β-ZrF4(100) plus one ZrF4 formula unit, reaction ZrCl3* + F* + SiCl4(g) → ZrCl4* + SiFCl3(g) at the added Zr atom (originally bonded to 6 F), 1.54 nm² surface cell by r2SCAN+rVV10 (remark: not checked against measurements; a state may be metastable) -> reaction energy of the ligand uptake step -0.02 eV
gas-phase dissociative electron attachment e⁻ + SiCl(OMe) → Si(OMe) + Cl⁻ by B2GP-PLYP-D3(BJ)//ωB97X-D3(BJ) (remark: not checked against measurements) -> thermochemical threshold at 0 K 1.08 eV
clean Ru(0001) surface, (cyclopentadienyl)tris(dimethylamido)hafnium adsorbed on a full inhibitor layer of trimethylamine (bound by NMe3 → C3H8N* + ½ H2; 3.2 per nm²), 1.57 nm² supercell by transition-state theory on optB88-vdW//r2SCAN+rVV10 (remark: not checked against measurements; with estimated vibrations) -> Arrhenius activation energy of molecular desorption at 250 °C 0.87 eV, log10[k_des,mol (s⁻¹)] at 150 °C 8.7, log10[k_des,mol (s⁻¹)] at 250 °C 10.7, log10[k_des,mol (s⁻¹)] at 350 °C 12.0
wurtzite AlN doped with 41.7% Y on the cation sites, 0 GPa, Al28Y20N48 quasirandom supercell, single configuration by r2SCAN+rVV10 -> crystal volume per cation-sublattice site 26.28 Å^3, c/a ratio 1.524, average internal parameter u 0.3967
polar orthorhombic (Pca21) ZrO2 with Ge on 3.12% of the cation sites and uncompensated vacancies on 3.12% of the O sites, stress-free, one quasi-random Zr31GeO62 cell, uniform polarization reversal with the polar and spacer layers swapping roles by r2SCAN+rVV10 -> V/N_cation at the transition state 34.05 Å^3, calculated E_g (at the transition state) 1.9 eV
Σ5 (430)/(100)[001] asymmetric tilt grain boundary in CsCl-type NiAl by r2SCAN -> r_void,max (void center to nearest nucleus) 2.10 Å
pair of neutral F and Ni atoms in vacuum, lowest-energy electronic solution found, vs. two non-interacting atoms by scalar-relativistic PBE0 (remark: not checked against measurements) -> interaction energy at a separation of 1.5 Å -3.342 eV
Si(110), with one F on each top Si atom, etch step (*Si)SiF3 + HF(g) → *SiH + SiF4(g) (HF breaking the last Si-Si back bond; once the site has reacted with 2 F2), 1.25 nm² cell by HSE06-D3(BJ)//r2SCAN+rVV10 (remark: r2SCAN+rVV10 missed its lab check on barriers; a higher saddle may lie on the way; a lower path may exist; may include the relief of strain in an etched pit) -> reverse barrier height measured from the adsorbed product state 4.36 eV
β-gallia, Mo on the Ga site, 4i site, CN = 4 (O), d_avg = 1.85 Å, each μ equal to that of the pure element by HSE06 (remark: a hybrid suits this metal reservoir poorly; not checked against measurements) -> E_form (E_F at midgap) 0.54 eV, most stable charge state with the Fermi level at midgap 2 e, formation energy at the VBM for charge state +3 -5.38 eV, formation energy at the VBM for charge state +2 -3.68 eV, formation energy at the VBM for charge state +1 -1.00 eV
thermal ALD of NbSi2 on Si-terminated NbSi2(10-12) from NbF5, then SiH3Cl, doses: 10 Pa for 2 s then 100 Pa for 10 s, with 5 s purges by a mean-field microkinetic model on optB88-vdW//rev-vdW-DF2 (worse than guessing on published processes) (remark: this model missed its lab check; some by-products' volatility is assumed; saturation is unsure, as dense layers rebuild the surface; a dose's limit may be the assumed depth at some temperatures; near this end, the cycles swing, perhaps falsely, and their mean is taken) -> low-temperature edge of the ALD window for temperatures scanned from 50 to 400 °C 125 °C
alpha-aluminium oxide, P on the O site, net spin moment: 0 μB for charge +3, 1 μB for charge +2, metastable defect configuration for charge +3 by HISS (remark: it has rearranged away from the named sites; one charge is never the lowest (negative U); such barriers missed their lab check, and real ones can be far lower) -> classical barrier to electron trapping by the defect in charge state +3, from configuration-coordinate curves 1.96 eV, Marcus electron-capture barrier, q = +3 0.70 eV, E_b,p (classical, CC diagram, q = +2 before capture) 0.29 eV, Marcus barrier for valence-band hole capture by the +2 charge state 0.11 eV
CH3I on W(110) by RPBE//rev-vdW-DF2 (remark: the same calculation in rev-vdW-DF2 missed its lab check on binding energies) -> ΔG of adsorption at 200 °C and a pressure of 10 Pa, harmonic adsorbate model 0.60 eV, ΔG of adsorption at 300 °C and a pressure of 10 Pa, harmonic adsorbate model 0.82 eV, ΔG of adsorption at 400 °C and a pressure of 10 Pa, harmonic adsorbate model 1.04 eV
monoclinic IGZO (space group P2/m), Si on the Ga site paired with Al on the Ga site, Ga and Zn ordered in rows, charge +1, atom: Si with 4 O at 1.63 to 1.67 Å, part of the defect by r2SCAN ΔSCF (remark: such values missed their lab check; the frozen core may make Si's shifts 10 to 20% too large) -> Si 2p BE shift referenced to the silicon-on-gallium defect with charge +1 -0.03 eV, initial-state contribution to the Si 2p core-level shift relative to substitutional Si on the Ga site in charge state +1 -0.04 eV, core-hole screening contribution to the Si 2p binding-energy shift with respect to substitutional Si_Ga with charge +1 0.01 eV
alpha-quartz GeO2 (space group P3121), vacancy of Ge, charge -3, spin 1/2, about C1 symmetry, nucleus: Ge with 4 O at 1.73 to 1.77 Å, 1.77 Å from the atom with the most spin by r2SCAN on HSE06 geometries (remark: this charge is never the stable one; the isotropic part lacks core polarization) -> ⁷³Ge isotropic HF parameter a 27.6 MHz, anisotropic ⁷³Ge hyperfine coupling constant b (A∥ = a + 2b) 0.51 MHz
zinc blende boron phosphide, Si on the B site, q = +1, defect density 1×10²⁰ cm⁻³, RTA at 300 K, without phonon-carrier scattering by HSE06 (partly with r2SCAN force constants) + T-matrix and Boltzmann transport (remark: the same calculation in r2SCAN missed its lab check on dopants that give free carriers) -> frequency up to which the spectral thermal conductivity integrates to 50% of κ_lat 4.1 THz, MFP below which phonons contribute 50% of the lattice thermal conductivity 890 nm
HfSiO4 (space group I41/amd), Ti on Hf's site, in its lowest form at each charge by DD-r2SCAN (remark: not checked against measurements) -> Ω_rel at q = 0 -6.9 Å^3, slope of the defect formation energy versus biaxial strain in the (001) plane (tensile positive) for charge state 0 165 meV/%, slope of defect formation energy vs. axial tensile strain, uniaxial stress in the [100] direction, q = 0 78 meV/%
cubic iridium (space group Fm-3m), free-standing (100) nanofilm (thickness 1.16 nm), number of atomic layers: 6, T: 300 K, transport axis: [011] by PBEsol + non-self-consistent spin-orbit coupling on rescaled r2SCAN geometries (remark: not checked against measurements) -> width-normalized ballistic conductance at ΔE_F = -0.2 eV 22.5 G₀/nm, width-normalized ballistic conductance at ΔE_F = -0.1 eV 21.8 G₀/nm, width-normalized ballistic conductance at ΔE_F = +0.1 eV 21.8 G₀/nm, width-normalized ballistic conductance at ΔE_F = +0.2 eV 21.6 G₀/nm
adsorbed acacH on Mo(111), Hacac: acetylacetone (enol) by detailed balance with unit sticking on RPBE//rev-vdW-DF2 (remark: the same calculation in rev-vdW-DF2 missed its lab check on binding energies) -> log10 k_des(200 °C) in s⁻¹ 11.1, log10 k_des(300 °C) in s⁻¹ 12.5, log10 k_des(400 °C) in s⁻¹ 13.5
clean β-Si3N4(0001) slab, Cl atom (bonded to Si of the surface; Cl-surface Si 2.02 Å; one of 3 alike) of the adsorbed product of the step HfCl3* → HfCl2* + Cl* (earlier: HfCl4 dissociates at its bond to Cl), 0.67 nm⁻² coverage by r2SCAN ΔSCF on r2SCAN+rVV10 geometries (remark: not checked against measurements; the surface is metastable, as it has a lower form; the product may have lower forms) -> Cl 2p3/2 binding energy shift relative to Cl bonded to Hf in gas-phase HfCl4 -1.59 eV, initial-state component of the Cl 2p3/2 binding energy shift with respect to Cl bound to Hf in gaseous HfCl4 -0.67 eV, screening term in ΔE_B(Cl 2p3/2) relative to Hf-bound Cl in HfCl4(g) -0.92 eV
CH2F2 on amorphous SiO2 with 4.1 OH/nm², molecularly adsorbed at 0.69 per nm² by r2SCAN+rVV10 (remark: this method missed its lab check; one small patch, and a learned potential made the glass; the surface is metastable, as it has a lower form) -> E_slab+ads − E_slab − E_ads,free -0.51 eV
neutral Si–Ge bond hydrolysis in Si(GeH3)2(OH)–GeH3 (SiGe cluster model) in water, alternative direct route with no adduct rather than the lowest route found, in neat water with 3 additional explicit waters by ωB97M-V/SMD//B3LYP-D4 (remark: this method missed its lab check; ωB97M-V's barriers for Ge and SiGe are far above those from measured etch rates) -> ΔG‡(25 °C, largest rise from reactants or any earlier minimum) 95.7 kJ/mol
R3m InGaZnO4 with 25% of the Zn atoms replaced by Ti (3.1×10²¹ cm⁻³), Ga and Zn on separate crystal planes, periodically arranged neutral dopants, cell fixed to the undoped r2SCAN one, spin-orbit interaction omitted by r2SCAN (remark: not checked against measurements; dopant states pin the Fermi level, so the carrier count is an estimate) -> net magnetisation per impurity atom 1.03 μB, atom-resolved magnetic moment M(Ti) 0.89 μB, magnetic moment on the ligands of Ti -0.04 μB
Al2O3 on (0001)-oriented GaN, Ga atom (bonded to 1 H at 1.76 Å and 4 N at 1.99 to 2.03 Å; bonded to the added H; 1.6 Å into the GaN from the interface at the N face (000-1) of GaN) at interstitial H (charge -1; 2.2 Å into the GaN from the interface at the N face (000-1) of GaN) in a stack by HSE06 ΔSCF (remark: atoms' shifts narrowly missed their lab check; one small model of the interface; the glass has partly ordered) -> Ga 2p core-level shift relative to the same atom in the defect-free structure -0.77 eV
B-tantalum(V) oxide, Pt interstitial by r2SCAN with HSE06 band edges (remark: a lower state may be missing; a further charge may be stable; the carriers may be the host's own; a charge may not be stable) -> max. stable charge state q 6 e